DFT results

When a (10-10)-oriented trigonal CaMn2P2 surface [P-3m1] (terminated by MnP over Ca) is calculated with r²SCAN, the filled surface states above valence top is 0.29 eV and the tensile surface stress averaged over directions is 0.9 N/m.

When the (001) surface of LiHSeO3 [P212121] (ending in O over Li) is calculated with r²SCAN, the filled surface states above valence top is 0.16 eV and the tensile surface stress averaged over directions is -0.1 N/m.

When a (100)-oriented spinel CdRh2O4 surface (terminated by a half-occupied layer of Cd over 2 O) is calculated with r²SCAN, the filled surface states above valence top is 0.43 eV, the empty surface states below conduction bottom is 0.36 eV and the tensile surface stress averaged over directions is -0.5 N/m.

When a (001)-oriented monoclinic BaFe4InO7 surface [P21] (terminated by O over Fe, O and Fe) is calculated with r²SCAN+U, the filled surface states above valence top is 0.22 eV and the tensile surface stress averaged over directions is -0.7 N/m.

We ran r²SCAN on a (111)-oriented cubic tungsten dinitride surface [Fd-3m] (terminated by a half-occupied layer of N over W) and found that its filled surface states above valence top is 0.30 eV, its empty surface states below conduction bottom is 0.48 eV and its tensile surface stress averaged over directions is -0.1 N/m.

We ran r²SCAN on a (21-34)-oriented rhombohedral Bi6SeO12 surface [R-3] (terminated by 2 O over 3 O) and found that its filled surface states above valence top is 0.27 eV, its empty surface states below conduction bottom is 0.16 eV and its tensile surface stress averaged over directions is -0.4 N/m.

We ran r²SCAN on a (110)-oriented monoclinic LaGaTiO5 surface [C2/c] (terminated by O over LaGaO) and found that its filled surface states above valence top is 0.22 eV and its tensile surface stress averaged over directions is 1.6 N/m.

We ran r²SCAN+U on a (001)-oriented monoclinic HfVO4 surface [C2/m] (terminated by O over O and HfV) and found that its filled surface states above valence top is 0.34 eV and its tensile surface stress averaged over directions is 0.9 N/m.

When the (101) surface of CaY2O4 [Pnma] (ending in O (out of YO) over O, Y (out of YO) and Ca) is calculated with r²SCAN, the filled surface states above valence top is 0.36 eV, the empty surface states below conduction bottom is 0.20 eV and the tensile surface stress averaged over directions is 1.5 N/m.

We ran r²SCAN on a (203)-oriented triclinic K6Pb2O5 surface [P-1] (terminated by PbO over K12Pb2O8) and found that its filled surface states above valence top is 0.69 eV, its empty surface states below conduction bottom is 1.53 eV and its tensile surface stress averaged over directions is 0.4 N/m.

We ran r²SCAN+U on a (100)-oriented monoclinic sodium iron double molybdate surface [C2/c] (terminated by O over MoO and O) and found that its filled surface states above valence top is 0.73 eV and its tensile surface stress averaged over directions is -0.3 N/m.

When a (100)-oriented monoclinic iron(III) titanate surface [C2/c] (terminated by O over Fe, O and TiO) is calculated with r²SCAN+U, the filled surface states above valence top is 0.19 eV and the tensile surface stress averaged over directions is -0.4 N/m.

We ran r²SCAN on a (010)-oriented olivine-type LiScSiO4 surface (terminated by a half-occupied layer of Li over O) and found that its filled surface states above valence top is 0.49 eV and its tensile surface stress averaged over directions is -0.5 N/m.

We ran r²SCAN+U on a (100)-oriented triclinic Ca3Cr3(PO4)4 surface [P-1] (terminated by Ca over O) and found that its filled surface states above valence top is 0.10 eV and its tensile surface stress averaged over directions is -0.2 N/m.

We ran r²SCAN on the (110) surface of In2S3 [I41/amd] (ending in half a plane of In over In3S6) and found that its filled surface states above valence top is 0.25 eV and its tensile surface stress averaged over directions is 0.1 N/m.

When a (001)-oriented monoclinic Mg(H2SO4)2(HSO4)2 surface [P21/c] (terminated by O over HO (out of HO2), H (out of HO2), O, O, a half-occupied layer of S, HO, 2 O (out of HO2), O (out of HO2) and Mg) is calculated with r²SCAN+rVV10, the filled surface states above valence top is 1.16 eV, the empty surface states below conduction bottom is 0.23 eV and the tensile surface stress averaged over directions is 0.0 N/m.

We ran r²SCAN+rVV10 on a (001)-oriented monoclinic AuSbTe surface [C2/c] (terminated by Te over Au) and found that its filled surface states above valence top is 0.15 eV and its tensile surface stress averaged over directions is 0.7 N/m.

We ran r²SCAN+U on a (110) slab of cavoite (CaV3O7) (terminated by O over V) and found that its filled surface states above valence top is 0.46 eV, its empty surface states below conduction bottom is 0.65 eV and its tensile surface stress averaged over directions is 0.1 N/m.

We ran r²SCAN+U on the (001) surface of Ca3Fe4V6O24 [P-1] (ending in FeO2 over V) and found that its filled surface states above valence top is 0.49 eV and its tensile surface stress averaged over directions is -0.5 N/m.

When a (101)-oriented tetragonal Sr8Bi4OF2 surface [I4/mmm] (terminated by a half-occupied layer of SrO over Sr) is calculated with r²SCAN+rVV10, the filled surface states above valence top is 0.16 eV, the empty surface states below conduction bottom is 0.30 eV and the tensile surface stress averaged over directions is 0.2 N/m.

When the (110) surface of In3(PO4)2 [I-43d] (ending in half a plane of O over O (out of PO3), half a plane of In2P2O4, PO2 (out of PO3), half a plane of O and In4O2) is calculated with r²SCAN, the filled surface states above valence top is 0.40 eV, the empty surface states below conduction bottom is 0.38 eV and the tensile surface stress averaged over directions is 0.4 N/m.

We ran r²SCAN on a (100)-oriented triclinic barium divanadate surface [P-1] (terminated by a half-occupied layer of O over O) and found that its filled surface states above valence top is 0.49 eV and its tensile surface stress averaged over directions is 0.3 N/m.

When a (001)-oriented orthorhombic perovskite scandium orthoaluminate surface (terminated by 2 O over O) is calculated with r²SCAN, the filled surface states above valence top is 0.31 eV, the empty surface states below conduction bottom is 0.68 eV and the tensile surface stress averaged over directions is 3.7 N/m.

We ran r²SCAN on a (100)-oriented half-Heusler ZrRhBi surface (terminated by a half-occupied layer of Rh over ZrBi) and found that its filled surface states above valence top is 0.55 eV, its empty surface states below conduction bottom is 0.42 eV and its tensile surface stress averaged over directions is 1.0 N/m.

When a (010)-oriented orthorhombic CsErSiS4 surface [P212121] (terminated by a half-occupied layer of S over S) is calculated with r²SCAN+rVV10 (remark: 4f levels left out), the filled surface states above valence top is 0.52 eV and the tensile surface stress averaged over directions is 0.0 N/m.

When a (100)-oriented monoclinic Fe(SeO3)F surface [P21/c] (terminated by O over FeO) is calculated with r²SCAN+U, the filled surface states above valence top is 0.25 eV and the tensile surface stress averaged over directions is 0.9 N/m.

When a (101)-oriented tetragonal Sr2ZnN2 surface [I4/mmm] (terminated by Sr over N) is calculated with r²SCAN, the filled surface states above valence top is 0.16 eV, the empty surface states below conduction bottom is 0.41 eV and the tensile surface stress averaged over directions is 0.0 N/m.

We ran r²SCAN+rVV10 on a (101)-oriented orthorhombic Cs2TlBr5 surface [Pnma] (terminated by 2 Br over Cs, TlBr (out of CsTlBr), Cs (out of CsTlBr), Br and 2 Br) and found that its filled surface states above valence top is 0.68 eV, its empty surface states below conduction bottom is 0.16 eV and its tensile surface stress averaged over directions is 0.0 N/m.

We ran r²SCAN+U on a (010)-oriented triclinic AlVO3 surface [P-1] (terminated by O over Al) and found that its filled surface states above valence top is 0.19 eV and its tensile surface stress averaged over directions is -0.2 N/m.

We ran r²SCAN on a (100)-oriented cubic Ba2AlSbO6 surface [Fm-3m] (terminated by a half-occupied layer of Ba2O2 over AlSbO4) and found that its filled surface states above valence top is 0.68 eV and its tensile surface stress averaged over directions is 3.5 N/m.

When the (001) surface of Mg2AuGaSe4 [I-42m] (ending in half a plane of Mg over 2 Se) is calculated with r²SCAN+rVV10, the filled surface states above valence top is 0.18 eV and the tensile surface stress averaged over directions is 0.2 N/m.

We ran r²SCAN on a (101)-oriented tetragonal BaAgSeF surface [P4/nmm] (terminated by Ba over AgF) and found that its filled surface states above valence top is 0.20 eV and its tensile surface stress averaged over directions is -0.1 N/m.